Computed values

Al vacancy near the heterointerface of Al0.5Ga0.5N grown pseudomorphically on GaN(0001), 1.0 Å into Al0.5Ga0.5N from interface 2, the N-polarity (000-1) surface of GaN adjoining Al0.5Ga0.5N, 4 N first neighbours | HSE06 (remark: one site in one model; this method missed its lab check) | Fermi level position above the Al0.5Ga0.5N VBM where the stable charge state changes between -1 and -2: 2.09 eV | energy from the -1/-2 defect transition level up to the Al0.5Ga0.5N CBM: 2.05 eV | Fermi level position above the GaN VBM where the stable charge state changes between -2 and -3: 2.09 eV | energy from the -2/-3 defect transition level up to the GaN CBM: 1.12 eV | Fermi level position above the Al0.5Ga0.5N VBM where the stable charge state changes between -2 and -3: 2.45 eV | energy from the -2/-3 defect transition level up to the Al0.5Ga0.5N CBM: 1.70 eV